DFT results

At the PBEsol, quasi-harmonic to first order level, La₂SnTe₃ (P4₂/nmc) shows a direction-averaged linear CTE at 300 K from PBEsol of 13.6 ×10⁻⁶ K⁻¹, an average αL (PBEsol, 300–1000 K) of 13.7 ×10⁻⁶ K⁻¹, a thermodynamic Gruneisen parameter γth from PBEsol at T = 300 K of 1.71 and a (∂P/∂T)_V at 300 K from PBEsol of 2.29 MPa/K.

At the PBEsol, quasi-harmonic to first order level, LiNO3 (R-3c) shows a direction-averaged linear CTE at 300 K from PBEsol of 47.1 ×10⁻⁶ K⁻¹, a thermodynamic Gruneisen parameter γth from PBEsol at T = 300 K of 1.87, a (∂P/∂T)_V at 300 K from PBEsol of 5.13 MPa/K, a (1/a)(da/dT) at 300 K from PBEsol of 32.3 ×10⁻⁶ K⁻¹, a PBEsol linear thermal expansion coefficient along the b axis at 300 K of 32.3 ×10⁻⁶ K⁻¹ and a PBEsol linear thermal expansion coefficient along the c axis at 300 K of 76.6 ×10⁻⁶ K⁻¹.

At the PBEsol, quasi-harmonic to first order level, ilmenite magnesium metastannate shows a direction-averaged linear CTE at 300 K from PBEsol of 8.1 ×10⁻⁶ K⁻¹, an average αL (PBEsol, 300–1000 K) of 9.8 ×10⁻⁶ K⁻¹, a thermodynamic Gruneisen parameter γth from PBEsol at T = 300 K of 1.25 and a (∂P/∂T)_V at 300 K from PBEsol of 3.47 MPa/K.

According to PBEsol, quasi-harmonic to first order, Co₂BeSi (Fm-3m) has a direction-averaged linear CTE at 300 K from PBEsol of 8.8 ×10⁻⁶ K⁻¹, an average αL (PBEsol, 300–1000 K) of 10.3 ×10⁻⁶ K⁻¹, a thermodynamic Gruneisen parameter γth from PBEsol at T = 300 K of 1.73 and a (∂P/∂T)_V at 300 K from PBEsol of 6.27 MPa/K.

At the PBEsol, quasi-harmonic to first order level, CsPbBr₂Cl (Pnma) shows a direction-averaged linear CTE at 300 K from PBEsol of 31.7 ×10⁻⁶ K⁻¹ and a thermodynamic Gruneisen parameter γth from PBEsol at T = 300 K of 1.79.

At the PBEsol, quasi-harmonic to first order level, cesium lead fluoride (R3c) shows a direction-averaged linear CTE at 300 K from PBEsol of 31.1 ×10⁻⁶ K⁻¹, a thermodynamic Gruneisen parameter γth from PBEsol at T = 300 K of 1.68 and a (∂P/∂T)_V at 300 K from PBEsol of 3.03 MPa/K.

At the PBEsol, quasi-harmonic to first order level, NaTlSe₂ (I4/mcm) shows a direction-averaged linear CTE at 300 K from PBEsol of 34.7 ×10⁻⁶ K⁻¹, a thermodynamic Gruneisen parameter γth from PBEsol at T = 300 K of 1.69 and a (∂P/∂T)_V at 300 K from PBEsol of 2.69 MPa/K.

At the PBEsol, quasi-harmonic to first order level, yttrium niobate (P2/c) shows a direction-averaged linear CTE at 300 K from PBEsol of 7.6 ×10⁻⁶ K⁻¹, an average αL (PBEsol, 300–1000 K) of 8.9 ×10⁻⁶ K⁻¹, a thermodynamic Gruneisen parameter γth from PBEsol at T = 300 K of 1.34 and a (∂P/∂T)_V at 300 K from PBEsol of 3.49 MPa/K.

According to PBEsol, quasi-harmonic to first order, Ba₂ClF₃ (P4/nmm) has a direction-averaged linear CTE at 300 K from PBEsol of 21.2 ×10⁻⁶ K⁻¹, a thermodynamic Gruneisen parameter γth from PBEsol at T = 300 K of 1.79, a (1/a)(da/dT) at 300 K from PBEsol of 22.0 ×10⁻⁶ K⁻¹, a PBEsol linear thermal expansion coefficient along the b axis at 300 K of 22.0 ×10⁻⁶ K⁻¹ and a PBEsol linear thermal expansion coefficient along the c axis at 300 K of 19.8 ×10⁻⁶ K⁻¹.

According to PBEsol, quasi-harmonic to first order, Ba₂Al₆S₁₁ (P1) has a direction-averaged linear CTE at 300 K from PBEsol of 11.4 ×10⁻⁶ K⁻¹, an average αL (PBEsol, 300–1000 K) of 12.3 ×10⁻⁶ K⁻¹, a thermodynamic Gruneisen parameter γth from PBEsol at T = 300 K of 0.63 and a (∂P/∂T)_V at 300 K from PBEsol of 0.98 MPa/K.

At the PBEsol, quasi-harmonic to first order level, K6Po2Te (I4/mmm) shows a direction-averaged linear CTE at 300 K from PBEsol of 28.5 ×10⁻⁶ K⁻¹, a thermodynamic Gruneisen parameter γth from PBEsol at T = 300 K of 1.26 and a (∂P/∂T)_V at 300 K from PBEsol of 1.11 MPa/K.

At the PBEsol, quasi-harmonic to first order level, ThUPdPt₅ (P4/mmm) shows a direction-averaged linear CTE at 300 K from PBEsol of 9.5 ×10⁻⁶ K⁻¹, an average αL (PBEsol, 300–1000 K) of 9.7 ×10⁻⁶ K⁻¹, a thermodynamic Gruneisen parameter γth from PBEsol at T = 300 K of 2.41 and a (∂P/∂T)_V at 300 K from PBEsol of 5.66 MPa/K.

At the PBEsol, quasi-harmonic to first order level, perovskite YGaO₃ (Pnma) shows a direction-averaged linear CTE at 300 K from PBEsol of 8.9 ×10⁻⁶ K⁻¹, an average αL (PBEsol, 300–1000 K) of 10.4 ×10⁻⁶ K⁻¹ and a thermodynamic Gruneisen parameter γth from PBEsol at T = 300 K of 1.67.

According to PBEsol, quasi-harmonic to first order, CsLuZn₃Te₅ (R3m) has a direction-averaged linear CTE at 300 K from PBEsol of 11.3 ×10⁻⁶ K⁻¹, an average αL (PBEsol, 300–1000 K) of 11.6 ×10⁻⁶ K⁻¹, a thermodynamic Gruneisen parameter γth from PBEsol at T = 300 K of 1.03 and a (∂P/∂T)_V at 300 K from PBEsol of 1.33 MPa/K.

According to PBEsol, quasi-harmonic to first order, Pd₃Ag₂HgTe₂ (Pmma) has a direction-averaged linear CTE at 300 K from PBEsol of 15.1 ×10⁻⁶ K⁻¹, an average αL (PBEsol, 300–1000 K) of 15.4 ×10⁻⁶ K⁻¹ and a thermodynamic Gruneisen parameter γth from PBEsol at T = 300 K of 2.48.

According to PBEsol, quasi-harmonic to first order, CoPS (Pca21) has a direction-averaged linear CTE at 300 K from PBEsol of 6.7 ×10⁻⁶ K⁻¹, an average αL (PBEsol, 300–1000 K) of 7.8 ×10⁻⁶ K⁻¹, a thermodynamic Gruneisen parameter γth from PBEsol at T = 300 K of 1.34 and a (∂P/∂T)_V at 300 K from PBEsol of 3.52 MPa/K.

According to PBEsol, quasi-harmonic to first order, PaIr2Ga (P63/mmc) has a direction-averaged linear CTE at 300 K from PBEsol of 8.7 ×10⁻⁶ K⁻¹, an average αL (PBEsol, 300–1000 K) of 9.0 ×10⁻⁶ K⁻¹, a thermodynamic Gruneisen parameter γth from PBEsol at T = 300 K of 2.35 and a (∂P/∂T)_V at 300 K from PBEsol of 5.38 MPa/K.